hexagonal PtCu (space group P63/mmc, #194) by MACE-MPA-0 (machine-learned potential) → atomic volume 14.0 Å³ per atom
AlB2N3 (space group P3m1), at 3 GPa by DFT-HSE06 → theoretical band-gap energy 4.47 eV
orthorhombic VTaP2 (space group Pmc21, #26) by DFT (LDA) → atomic volume 14.1 Å³ per atom
Sr2CaAu3Si6 (space group C2/m) by HISS (remark: without LO-TO splitting) → ω_max(Γ) 337 cm⁻¹
tetragonal AgIn2PSe2 (space group I-4m2, #119), (001) biaxial strain, ε∥ = +1%, ε⊥ = 0 by DFT-r2SCAN → theoretical lowest direct bandgap 0.284 eV
cubic La6Sc2SO (space group Fm-3m, #225) by WC → theoretical band-gap energy 0.00 eV
CrIr5 (space group Cmmm) by DFT-HSE06 → theoretical band-gap energy 0.00 eV
NiSi (space group Pmmn), +1.5% shear strain between [010] and [100] by DFT-HSE06 → density of states N(E) averaged over approximately EF ± 0.2 eV 0.203 states/eV per atom, mean Fermi velocity ⟨vF⟩ 7.436 10⁵ m/s, energy relative to the unstrained structure 0.990 meV per atom, τ 1.940 GPa
tetragonal RhPt2Sn (space group P4/mmm, #123), uniaxial [110] strain of -2.4% by DFT-r2SCAN → average lateral strain 0.729 %
BeZn5Te6 (space group P3m1) by DFT (LDA) (remark: doubtful: it includes the strain energy of another functional's geometry) → E_f -0.36 eV per atom
tetragonal Mg4GaSn (space group P4/mmm, #123) by DFT (LDA) → density of states N(E) averaged over approximately EF ± 0.2 eV 0.349 states/eV per atom
Ag3Tl3Te4Se2 (space group C2/m) by DFT-HSE06 → density of states N(E) averaged over approximately EF ± 0.4 eV 0.463 states/eV per atom
tetragonal Mg3BN3 (space group P4/mmm, #123), (001) biaxial strain, ε∥ = +1.6%, ε⊥ = 0 by optB88-vdW → energy relative to the unstrained structure 4.392 meV per atom, average in-plane normal stress (+ tensile, − compressive) 4.031 GPa
tetragonal MnRuSn4 (space group I422, #97) by MS2 → density of states N(E) averaged over approximately EF ± 0.4 eV 0.486 states/eV per atom, spin polarisation of the electronic states near the Fermi level -21.75 %, largest single-site spin moment (m_max) 3.104 μB
tetragonal SrMnGe (space group P4/nmm, #129), uniaxial [001] strain of +2%, laterally clamped by DFT-PBEsol → ⟨dNN⟩ 2.667 angstrom, d_min(Ge–first shell) 2.421 angstrom, longest Ge–neighbour distance in the first coordination sphere 2.421 angstrom
monoclinic TiZr2S6 (space group C2/m, #12) by RS-DDH → theoretical band-gap energy 1.12 eV